| Compound | Space group | Case | Method | Frequency below which heat is carried in 100 nm grains (50%) [cm-1] | Frequency below which heat is carried in 100 nm grains (90%) [cm-1] |
|---|---|---|---|---|---|
| YOCl | R-3m, No. 166 | at 300 K | r2SCAN+rVV10 | 98 | 179 |
| CdLu2Se4 | Fd-3m, No. 227 | at 600 K | r2SCAN+rVV10 | 33 | 95 |
| SnPdS | Pca21, No. 29 | at 300 K | DFT (r2SCAN) | 63 | 111 |
| Ca2Co3O8 | P-1 | at 300 K | r2SCAN+U | 116 | 269 |
| Cr3RbS3 | P63/m, No. 176 | at 300 K | DFT (r2SCAN) | 103 | 197 |
| CuYS2 | P2/m, No. 10 | at 300 K | DFT (r2SCAN) | 53 | 148 |
| CdCu2GeSeS3 | Cm, No. 8 | at 300 K | DFT (r2SCAN) | 40 | 82 |
| SnMg2SiP4 | I-4, No. 82 | at 600 K | DFT (r2SCAN) | 70 | 202 |